Computed values

According to ωB97M-V//ωB97X-D3(BJ), gaseous CH2ClBr (name: bromochloromethane) has a Br 4p AO contribution to the excess-electron MO (fragmented anion) of 98 %.